Computed values

## MgTi4N5 (space group Immm), (001) surface, 7.5 Å film
r2SCAN+rVV10 results
surface energy per unit area: 3.54 J m⁻²

## (010)-oriented monoclinic Zr5YN6 surface (space group C2/m, #12), 9.7 Å film
DFT-r2SCAN results
workfunction: 2.61 eV

## Ti2NbSi6 (space group C222)
DFT-r2SCAN results
average DOS within approximately ±0.2 eV of the Fermi level: 0.287 states/eV per atom

## Cr4Rh4Ni5 (space group I4/m), (110) surface, 13.0 Å film
DFT-PBEsol results
remark: doubtful
net spin moment: 0.24 Bohr magnetons per atom

## Ca2ZnNAs (space group P21/m)
DFT-PBEsol results
volume: 19.1 Å^3/atom

## rhombohedral CaSrPI (space group R3m, #160), point defect Vac_Sr×, 28-atom cell
AM05 results
total spin moment per cell: 2 Bohr magnetons
maximum local spin moment: 0.425 Bohr magnetons

## InGa5AlAs7 (space group R3m)
DFT-HSE06 results
calculated largest energy gap near the Fermi level: 1.036 eV
calculated energy separation between the highest filled and lowest empty states: 1.036 eV

## monoclinic Sc6GeSe2S3 (space group C2/m, #12), point defect Sc_i×, 36-atom cell, from the pure elements
MACE-MPA-0 (machine-learned potential) results
defect formation energy: 4.37 eV

## L10 AuCu (space group P4/mmm)
DFT-PBEsol results
average DOS within approximately ±0.4 eV of the Fermi level: 0.303 states/eV per atom

## Pt3Ag (space group P-6m2), neutral N interstitial, 36-atom cell, Pt-rich
DFT-PBEsol results
defect formation energy: 2.72 eV

## triclinic ordered ZnS0.125Se0.875 (space group P1, #1), point defect Se_i×, 32-atom cell, from the pure elements
DFT-r2SCAN results
defect formation energy: 2.43 eV

## tetragonal Zn2PBr (space group I-42d, #122), point defect Vac_Zn×, 32-atom cell, from the pure elements
PET-OMat-S (machine-learned potential) results
defect formation energy: 1.51 eV

## hexagonal Au5Sc (space group P-62m, #189)
DFT-r2SCAN results
volume: 17.9 Å^3/atom

## Ag3Cu4 (space group P1), neutral Ag-on-Cu antisite (next to 6 Ag and 5 Cu), 35-atom cell, Cu-rich
DFT-PBEsol results
defect formation energy: -0.09 eV

## CdAl2Te4 (space group P-42m)
MGGAC results
calculated largest energy gap near the Fermi level: 2.560 eV
calculated energy separation between the highest filled and lowest empty states: 2.560 eV

## tetragonal Al2AgLiS4 (space group I-4, #82), point defect Vac_Al× (site 2 of 2), 32-atom cell, from the pure elements
SOGGA results
remark: doubtful: it includes the strain energy of another functional's geometry
defect formation energy: 6.21 eV